Compound, Symmetry, System, Theory, Remark, Result
gaseous Pt(CO)3(py)⁻, -, "doublet, in loosely held pieces, anion of: tricarbonyl(pyridine)platinum", ωB97X-D3(BJ), -, zero-point energy 3.073 eV
Si(OEt)4 adsorbed on bare Cu(100), -, "adsorbed as the whole molecule, 0.99 per square nanometre", r²SCAN+rVV10, -, deformation energy of the surface 0.06 eV; deformation energy of the adsorbate 0.28 eV; interaction energy of the deformed adsorbate and surface -1.77 eV; nonlocal dispersion term of the adsorption energy -0.94 eV
Si-Si bond cleavage in Si(SiH3)3-SiH3 (a cluster model of silicon) by NH2O⁻ in aqueous solution, -, "microsolvated by 3 extra waters, 1 mol/L etchant, associative route", r²SCAN-D4/SMD//B3LYP-D4, this method missed its lab check, "Gibbs energy of the reactant complex relative to the separated reactants (25 °C) 27.6 kJ/mol; Gibbs energy of the first transition state relative to the separated reactants (Si-O forms, 25 °C) 36.8 kJ/mol; Gibbs energy of the first intermediate relative to the separated reactants (adduct, 25 °C) 23.3 kJ/mol; Gibbs energy of the second transition state relative to the separated reactants (Si-Si breaks, 25 °C) 93.6 kJ/mol; Gibbs energy of the second intermediate relative to the separated reactants (with the bond broken and a new group on the center, 25 °C) 75.2 kJ/mol; Gibbs energy of the third transition state relative to the separated reactants (H transfer, 25 °C) 89.1 kJ/mol"
(101) surface of α-cristobalite SiO2 with 4.9 Q³ silanols/nm², -, "band of the Si-O stretch of OH bonded to Si (one mode per cell) at the reacting site after the step O-SiMe3* + MgCp2 → O-Mg(C5H5)* + Si(C5H5)Me3 (earlier: SiMe3(NMe2) binds at O-H and loses NMe2 as HNMe2), supercell cross-section 1.6 nm²", r²SCAN+rVV10, the product may have lower forms, mean length of the stretching bonds 1.629 Å; Cartesian force constant between the bond's two atoms (along the bond) 26.2 eV/Å²
a-ZrO2, -, "reaction Zr-O + H2S → Zr-SH + H-O of one molecule with one Zr-O bond, at a typical 2.04 Å bond making Zr–O–Zr angles of 106° and 142°, target Zr bonded to 6 O, leaving O to 3 Zr", PBE0-D3(BJ) on r²SCAN+rVV10 geometries, a learned potential made the glass; the attacked bond doesn't fully break, theoretical gap of the cell at Γ (at the transition state) 5.34 eV; theoretical gap of the cell at Γ (in the product) 5.08 eV
the aqueous cleavage of the Ge-Si bond of Ge(SiH3)(OH)2-SiH3 (a cluster model of SiGe) by HF, -, "6 further explicit waters, etchant at 1 mol/L, associative path", r²SCAN-D4/SMD//B3LYP-D4, this method missed its lab check; ωB97M-V's barriers for Ge and SiGe are far above those from measured etch rates, "Gibbs energy barrier at 25 °C (largest rise from the reactants or any minimum reached first) 137.1 kJ/mol; log10 of the Eyring rate per bond in s⁻¹ (25 °C, 1 mol/L of etchant) -11.2"
O vacancy near the interface of an amorphous Al2O3 layer on a MoS2 monolayer, -, "4.4 Å from interface 1 in a-Al2O3, coordinated by 3 Al", HSE06+D3(BJ), one site in one model; one charge is only metastable; not converged with the cell's size; this method missed its lab check; includes rebonding, vertical level above valence band of monolayer MoS2 (charge 0 to +1) 0.91 eV; relaxation energy after the vertical transition (charge 0 to +1) 1.51 eV; mass-weighted displacement ΔQ between the charge states (+1/0) 6.0 amu^½ Å
"fluorinated monoclinic HfO2(001), with 7.6 bridging F per nm²", -, "F atom (in F3Si; bonded to Si; one of 2 alike) of reacted SiF4 (split into F3Si (on Hf and O) and F (on Hf)), coverage 0.95 per nm²", r²SCAN ΔSCF on r²SCAN+rVV10 geometries, "its lab check passed, but had no case like this; one of several forms of this termination; the surface is metastable, as it has a lower form; other products may be lower", "core-level F 1s binding energy (from the vacuum level of the adsorbate-free surface, calibrated to one measured line) 693.27 eV"
gas-phase SiHBr3 + AlH3 ligand-exchange product complex before dissociation into SiH2Br2 and AlH2Br, -, S = 0, PW6B95-D3(BJ)//ωB97X-D3(BJ), not checked against measurements, enthalpy at 298 K relative to the separated reactants -115.1 kJ/mol
cobalt metal (11-20), No. 194, "outermost Co atom of a relaxed 1×1 slab, thickness 16.0 Å, interlayer spacing 1.23 Å at the cleavage plane", DFT-PBEsol, -, outward displacement from the bulk site -0.09 Å; lateral displacement from the bulk site 0.04 Å; Bader charge 0.03 e; shortest Co-Co distance 2.366 Å; atomic magnetic moment 1.90 μB
β-Ga2O3, C2/m, "C on O's site next to Li on Ga's site, charge +1, spin 1/2, on the Ga site with 6 O at a mean 2.00 Å and the O site with 4 Ga at a mean 2.01 Å, about Cs symmetry, nucleus: C with 2 O at 1.39 Å, 1 Ga at 2.01 Å and 1 Li at 2.11 Å, part of the defect and with the most spin", r²SCAN on HSE06 geometries, this charge is never the stable one, net spin on the atom (in its Voronoi cell) 0.601 electrons
interstitial F atom in the vicinity of the a-Al2O3/a-InGaZnO4 interface, -, "d = 0.2 Å from interface 1 into a-Al2O3, bonding: 2 Al (q = +1), 3 Al (q = -1)", DFT-HSE06, one site in one model; includes a wider rearrangement of the stack; involves a charge at which the stack's own anions bond to each other; the defect moves or rebonds away from this site; this method missed its lab check, effective correlation energy U (charge 0) -0.76 eV